formula & case & functional & remark & defect passivation energy with chemical potentials set by O$_{2}$ molecules (Fermi energy at Ge midgap, negative if exothermic) [eV] & defect passivation reaction energy from H$_{2}$O evolving H$_{2}$, exothermic negative, E$_{F}$ at midgap of Ge [eV] \\
\hline
Ge dangling bond (backed by two Ge and one O) with added O near the interface of GeO2 on Ge(001) & distance from interface 1 into the Ge: 0.8 Å & HISS & one site in one model; the site was built around H, so may be tight; a lower structure may be missing; the passivant also bonds to other atoms; its depth differs with its charge; not checked against measurements & -2.41 & 0.35 \\